compound; symmetry; case; theory; remark; result
Ca2LaCu4Ga2 intermetallic; C2/m; -; HSE12; -; density of states within about 0.2 eV of the Fermi level 0.394 states/eV per atom
strontium calcium magnesium phosphide SrCaMgP2; -; (110) slab, about 8 Å thick (on the ordered crystal's own axes); MGGAC; -; electron affinity 1.64 eV
Ca2Ru3O10; C2/m; -; PBEsol+DMFT; -; "largest lasting moment of a d shell in the paramagnet 0.834 μB; largest instantaneous moment of a d shell 1.821 μB; mass enhancement of the quasiparticles 1.671"
FeNiTi2O6; R3; -; GGA-PBEsol; doubtful: two programs disagree under PBEsol; extinction coefficient at 193 nm 1.073